With optB88-vdW//rev-vdW-DF2, we obtain for the reaction Co(EtCp)2(g) + 5 CH3CH(CH3)OH(g) → Co(s) + 5 CH3C(CH3)O(g) + 7 C2H4(g) (remark: this method missed its lab check, putting depositions too far uphill) an electronic energy of reaction of 5.17 eV, a thermodynamic driving force as ΔG of reaction at 200 °C, each gas at 1 bar of -0.69 eV, a thermodynamic driving force as ΔG of reaction at 300 °C, each gas at 1 bar of -1.76 eV and a thermodynamic driving force as ΔG of reaction at 400 °C, each gas at 1 bar of -2.82 eV. Calculations on the reaction Cu(P(CH3)3)Cp(g) + [Al(CH3)2Cl]2(g) → Cu(s) + AlCp(g) + Al(CH3)Cl2(g) + P(CH3)3(g) + 3 CH3(g) with rev-vdW-DF2 (remark: this method missed its lab check, putting depositions too far uphill) yield an electronic energy of reaction of 7.21 eV, a thermodynamic driving force as ΔG of reaction at 200 °C, each gas at 1 bar of 4.06 eV, a thermodynamic driving force as ΔG of reaction at 300 °C, each gas at 1 bar of 3.50 eV and a thermodynamic driving force as ΔG of reaction at 400 °C, each gas at 1 bar of 2.94 eV. Calculations on the WOCl$_4$ + Al(CH$_3$)$_3$ reaction WOCl$_4$(g) + 2 Al(CH$_3$)$_3$(g) → W(s) + 2 Al(CH$_3$)Cl$_2$(g) + CO(g) + 3 CH$_4$(g) with rev-vdW-DF2 (remark: this method missed its lab check, putting depositions too far uphill) yield an electronic energy of reaction of -3.00 eV, a thermodynamic driving force as ΔG of reaction at 200 °C, each gas at 1 bar of -4.69 eV, a thermodynamic driving force as ΔG of reaction at 300 °C, each gas at 1 bar of -5.02 eV and a thermodynamic driving force as ΔG of reaction at 400 °C, each gas at 1 bar of -5.35 eV. With RPBE//rev-vdW-DF2, we obtain for the reaction Mo(PhEt)2(g) → Mo(s) + 2 PhEt(g) (PhEt: ethylbenzene) (remark: this method missed its lab check, putting depositions too far uphill) an electronic energy of reaction of -1.84 eV, a thermodynamic driving force as ΔG of reaction at 200 °C, each gas at 1 bar of -2.81 eV, a thermodynamic driving force as ΔG of reaction at 300 °C, each gas at 1 bar of -3.01 eV and a thermodynamic driving force as ΔG of reaction at 400 °C, each gas at 1 bar of -3.21 eV. With r2SCAN+rVV10//rev-vdW-DF2, we obtain for the reaction Ru(dmpd)2(g) + 7/6 O2(g) → Ru(s) + 11/6 Hdmpd(g) + 7/6 CO2(g) (Hdmpd: 2,4-dimethyl-1,3-pentadiene, dmpd: 2,4-dimethylpentadienyl) (remark: this method missed its lab check, putting depositions too far uphill) an electronic energy of reaction of -5.49 eV, a thermodynamic driving force as ΔG of reaction at 200 °C, each gas at 1 bar of -6.46 eV, a thermodynamic driving force as ΔG of reaction at 300 °C, each gas at 1 bar of -6.67 eV and a thermodynamic driving force as ΔG of reaction at 400 °C, each gas at 1 bar of -6.87 eV. Calculations on the reaction Ni(EtCp)2(g) + 39/5 H2(g) → Ni(s) + 28/5 C2H4(g) + 14/5 CH4(g) with RPBE//rev-vdW-DF2 (remark: this method missed its lab check, putting depositions too far uphill) yield an electronic energy of reaction of -3.42 eV, a thermodynamic driving force as ΔG of reaction at 200 °C, each gas at 1 bar of -3.18 eV, a thermodynamic driving force as ΔG of reaction at 300 °C, each gas at 1 bar of -3.32 eV and a thermodynamic driving force as ΔG of reaction at 400 °C, each gas at 1 bar of -3.44 eV. With RPBE//rev-vdW-DF2, we obtain for the reaction Ir(CH2CHCH2)(CO)3(g) + HCHO(g) → Ir(s) + CH2CCH2(g) + 4 CO(g) + 3/2 H2(g) (remark: this method missed its lab check, putting depositions too far uphill) an electronic energy of reaction of 3.42 eV, a thermodynamic driving force as ΔG of reaction at 200 °C, each gas at 1 bar of -0.04 eV, a thermodynamic driving force as ΔG of reaction at 300 °C, each gas at 1 bar of -0.66 eV and a thermodynamic driving force as ΔG of reaction at 400 °C, each gas at 1 bar of -1.27 eV. With rev-vdW-DF2, we obtain for the reaction of Ti(C$_6$H$_6$)$_2$(g) with 2 SiHCl$_3$(g) to give TiSi(s), 2 C$_6$H$_6$(g), SiCl$_4$(g) and 2 HCl(g) (remark: this method missed its lab check, putting depositions too far uphill) an electronic energy of reaction of 0.04 eV, a thermodynamic driving force as ΔG of reaction at 200 °C, each gas at 1 bar of -1.12 eV, a thermodynamic driving force as ΔG of reaction at 300 °C, each gas at 1 bar of -1.35 eV and a thermodynamic driving force as ΔG of reaction at 400 °C, each gas at 1 bar of -1.59 eV. Calculations on the reaction MoF5(g) + 27/4 SiH2I2(g) → MoSi2(s) + 1/4 SiF4(g) + 4 SiFI3(g) + 1/2 SiHI3(g) + 13/2 H2(g) with rev-vdW-DF2 (remark: this method missed its lab check, putting depositions too far uphill) yield an electronic energy of reaction of -7.14 eV, a thermodynamic driving force as ΔG of reaction at 200 °C, each gas at 1 bar of -8.40 eV, a thermodynamic driving force as ΔG of reaction at 300 °C, each gas at 1 bar of -8.62 eV and a thermodynamic driving force as ΔG of reaction at 400 °C, each gas at 1 bar of -8.87 eV. With RPBE//rev-vdW-DF2, we obtain for the net deposition reaction ZrBr$_4$ (g) + 8 SiH$_3$Cl (g) -> ZrSi$_2$ (s) + 2 SiBr$_2$ (g) + 4 SiCl$_2$ (g) + 12 H$_2$ (g) (remark: this method missed its lab check, putting depositions too far uphill) an electronic energy of reaction of 8.50 eV, a thermodynamic driving force as ΔG of reaction at 200 °C, each gas at 1 bar of 2.66 eV, a thermodynamic driving force as ΔG of reaction at 300 °C, each gas at 1 bar of 1.58 eV and a thermodynamic driving force as ΔG of reaction at 400 °C, each gas at 1 bar of 0.49 eV. With r2SCAN+rVV10//rev-vdW-DF2, we obtain for the reaction HfCl4(g) + 3 SiH3N(CH3)2(g) → HfSi(s) + 3 HN(CH3)2(g) + 2 SiCl2(g) + 3 H2(g) (remark: this method missed its lab check, putting depositions too far uphill) an electronic energy of reaction of 4.86 eV, a thermodynamic driving force as ΔG of reaction at 200 °C, each gas at 1 bar of 2.48 eV, a thermodynamic driving force as ΔG of reaction at 300 °C, each gas at 1 bar of 1.98 eV and a thermodynamic driving force as ΔG of reaction at 400 °C, each gas at 1 bar of 1.49 eV. With RPBE//rev-vdW-DF2, we obtain for the reaction Ni(acac)2(g) + 3 SiH2I2(g) → NiSi(s) + 2 SiI3OC(CH3)(CHC(CH3)(O))(g) + 3 H2(g) (acac: acetylacetonate) (remark: this method missed its lab check, putting depositions too far uphill) an electronic energy of reaction of -1.25 eV, a thermodynamic driving force as ΔG of reaction at 200 °C, each gas at 1 bar of -1.44 eV, a thermodynamic driving force as ΔG of reaction at 300 °C, each gas at 1 bar of -1.46 eV and a thermodynamic driving force as ΔG of reaction at 400 °C, each gas at 1 bar of -1.50 eV. Calculations on the reaction Ti(CH3)2Cp2(g) + 2 SiHCl3(g) + 6 H2(g) → TiSi2(s) + 6 C2H4(g) + 6 HCl(g) with rev-vdW-DF2 (remark: this method missed its lab check, putting depositions too far uphill) yield an electronic energy of reaction of 5.43 eV, a thermodynamic driving force as ΔG of reaction at 200 °C, each gas at 1 bar of 3.08 eV, a thermodynamic driving force as ΔG of reaction at 300 °C, each gas at 1 bar of 2.50 eV and a thermodynamic driving force as ΔG of reaction at 400 °C, each gas at 1 bar of 1.95 eV. Calculations on the reaction 2 Ni(PF3)4(g) + 9/4 [AlH(CH3)2]2(g) → Ni2Al3(s) + 3/2 Al(CH3)3(g) + 8 PF3(g) + 9/2 CH4(g) with r2SCAN+rVV10//rev-vdW-DF2 (remark: this method missed its lab check, putting depositions too far uphill) yield an electronic energy of reaction of 0.53 eV, a thermodynamic driving force as ΔG of reaction at 200 °C, each gas at 1 bar of -6.32 eV, a thermodynamic driving force as ΔG of reaction at 300 °C, each gas at 1 bar of -7.67 eV and a thermodynamic driving force as ΔG of reaction at 400 °C, each gas at 1 bar of -9.00 eV. Calculations on the reaction Pt(CH3)2(cod)(g) + 10 (CH3)2NNH2(g) → Pt(s) + 10 CH3NCH2(g) + 10 HCN(g) + 19 H2(g) (cod: 1,5-cyclooctadiene) with optB88-vdW//rev-vdW-DF2 (remark: this method missed its lab check, putting depositions too far uphill) yield an electronic energy of reaction of 17.81 eV, a thermodynamic driving force as ΔG of reaction at 200 °C, each gas at 1 bar of -6.82 eV, a thermodynamic driving force as ΔG of reaction at 300 °C, each gas at 1 bar of -10.85 eV and a thermodynamic driving force as ΔG of reaction at 400 °C, each gas at 1 bar of -14.93 eV. With rev-vdW-DF2, we obtain for the reaction Ni(CH2CHCH2)Cp(g) + 2 Al(CH3)3(g) → NiAl(s) + 1/8 Al(CH3)2Cp(g) + 7/8 Al(CH2CHCH2)(CH3)2(g) + CpH(g) + 15/8 C2H4(g) + 7/4 H2(g) (remark: this method missed its lab check, putting depositions too far uphill) an electronic energy of reaction of 0.18 eV, a thermodynamic driving force as ΔG of reaction at 200 °C, each gas at 1 bar of -1.35 eV, a thermodynamic driving force as ΔG of reaction at 300 °C, each gas at 1 bar of -1.62 eV and a thermodynamic driving force as ΔG of reaction at 400 °C, each gas at 1 bar of -1.88 eV.